First-principles data

## orthorhombic Ti5WMn6 (space group Cmmm)
DFT (r2SCAN) results
n(Ti 3d) per atom summed over filled states: 3.0
band center ε_3d − E_F of occupied Ti states: -1.79 eV
n(W 5d) per atom summed over filled states: 5.0
band center ε_5d − E_F of occupied W states: -2.93 eV
n(Mn 3d) per atom summed over filled states: 6.0
band center ε_3d − E_F of occupied Mn states: -1.72 eV

## tetragonal Y2Cu4InGe3 (space group P-4m2)
DFT (r2SCAN) results
intraband plasma frequency: 4.57 eV
v_F,rms: 6.83 ×10⁵ m/s
resistivity–mean free path product (ρλ): 17.1 ×10⁻¹⁶ Ω m²
minimum plasma energy ħω_p: 3.60 eV
ħω_p (max): 4.98 eV
resistivity–mean free path product along the best axis: 14.5 ×10⁻¹⁶ Ω m²

## tetragonal WPt14Cu (space group P4/mmm)
DFT (r2SCAN) results
real part of the dielectric function at 633 nm: -24
imaginary part of the relative permittivity at 633 nm: 29

## Y2Zn5Ga3 (space group P-4m2)
DFT (r2SCAN) results
electric field gradient V_zz at Y: 4.40 ×10²¹ V/m²
EFG asymmetry (Y): 0.22

## Magnéli phase V7O13
r²SCAN+U results
d ln M/d ln V: 0.37
bulk modulus: 207 GPa

## monoclinic BaPb2F6 (space group C2/m)
r²SCAN + SOC results
valence-band spin splitting Δ_v: 0.00 meV
valence-band spin-splitting coefficient α: 0.00 eV Å
conduction band spin-splitting energy: 0.00 meV
coefficient α of the linear-in-k spin splitting in the conduction band: 0.00 eV Å

## tetragonal BaSm2FeS5 (space group I4/mcm)
DFT (r2SCAN) results
closest Fe–S contact distance: 2.26 Å
closest Sm–S contact distance: 2.76 Å
closest Ba–S contact distance: 3.36 Å

## orthorhombic SrMg2ZnF8 (space group Cmmm)
r²SCAN shifted to the HSE06 gap results
static refractive index n(0): 1.42
electronic contribution to the dielectric constant: 2.00
RI at 589 nm: 1.42
birefringence Δn at long wavelengths: 0.015
optical anisotropy Δn (589 nm): 0.015
constringence: 110

## rhombohedral Cs4SrH6 (space group R-3c)
r²SCAN+rVV10 results
electric field gradient V_zz at Sr: 0.28 ×10²¹ V/m²
EFG asymmetry (Sr): 0.00
magnitude of C_Q(Sr): 2.07 MHz
max. NQR freq. (Sr): 0.345 MHz
electric field gradient V_zz at H: 0.132 ×10²¹ V/m²
EFG asymmetry (H): 0.31

## tetragonal TaV2Al4 (space group I4/mmm)
DFT (r2SCAN) results
ε″ (interband, 0.5 eV): 16
ε″ (interband, 0.75 eV): 25
ε″ (interband, 1 eV): 26
ε″ (interband, 1.25 eV): 27
ε″ (interband, 1.5 eV): 22
ε″ (interband, 2 eV): 22

## orthorhombic K5ThF9 (space group Cmc2_1)
hybrid DFT (HSE06) results
calculated bandgap: 8.2 eV

## monoclinic PbGdAgS3 (space group C2/m), 155Gd Mössbauer parameters
DFT (r2SCAN) results
gadolinium isomer shift δ_IS (rel. to source in SmPd3 matrix): 0.51 mm/s
signed quadrupole coupling constant (QCC) of Gd: 0.83 mm/s
electric field gradient V_zz at Gd: 1.89 ×10²¹ V/m²
EFG asymmetry (Gd): 0.28

## hexagonal RbY3F10 (space group P6_3mc)
r²SCAN shifted to the HSE06 gap results
static refractive index n(0): 1.52
electronic contribution to the dielectric constant: 2.31
RI at 589 nm: 1.53
birefringence Δn at long wavelengths: 0.001
optical anisotropy Δn (589 nm): 0.001
constringence: 100

## Sr3Cu3Ga (space group C2/m)
DFT (r2SCAN) results
electric field gradient V_zz at Ga: 2.81 ×10²¹ V/m²
EFG asymmetry (Ga): 0.87
magnitude of C_Q(Ga): 11.6 MHz
max. NQR freq. (Ga): 6.50 MHz

## trigonal Mn12N5 (space group P-31m)
DFT (r2SCAN) results
formation energy from the elements: -0.4 eV/atom

## tetragonal Fe3Al (space group I4/mmm)
DFT (r2SCAN) results
ε″ (interband, 0.5 eV): 37
ε″ (interband, 0.75 eV): 20
ε″ (interband, 1 eV): 17
ε″ (interband, 1.25 eV): 19
ε″ (interband, 1.5 eV): 15
ε″ (interband, 2 eV): 19

## HfNiRhGa (space group F-43m)
DFT (r2SCAN) results
net spin moment: 0.0 μ_B/atom

## cubic Ba2PdHfO6 (space group Fm-3m)
DFT (r2SCAN) results
shear modulus of elasticity: 104 GPa
modulus of elasticity: 258 GPa
Poisson coefficient: 0.24
calculated density: 7.99 g/cm3
bulk modulus: 168 GPa
universal anisotropic index: 0.11

## monoclinic Tl3LaSc2Te6 (space group C2/m)
r²SCAN+rVV10 results
closest Sc–Te contact distance: 2.95 Å
closest La–Te contact distance: 3.17 Å
closest Tl–Te contact distance: 3.33 Å

## orthorhombic LuFeB4 (space group Pbam)
DFT (r2SCAN) results
mean Bader charge on lutetium atoms: 1.76 e
mean Bader charge on iron atoms: 0.47 e
mean Bader charge on boron atoms: -0.56 e

## monoclinic PbPaCl6 (space group C2/m)
r²SCAN+rVV10 results
μ_Pa: 0.92 μB

## monoclinic Ca2AlRhO6 (space group P2_1/c)
DFT (r2SCAN) results
elastic constant C11: 296 GPa
elastic constant C12: 136 GPa
elastic constant C13: 132 GPa
elastic constant C22: 289 GPa
elastic constant C23: 126 GPa
elastic constant C33: 316 GPa

## Ca(OH)I·4H2O (space group P-1)
r²SCAN+rVV10 results
m_e* at 17° from a: 0.35 m₀
m_e* at 13° from the (010) plane normal: 0.40 m₀
electron effective mass m_e* at 11° from the (001) normal: 0.47 m₀

## monoclinic Ni10Ga3Al3 (space group Pm)
DFT (r2SCAN) results
n(Al 3p) per atom summed over filled states: 2.4
band center ε_3p − E_F of occupied Al states: -4.60 eV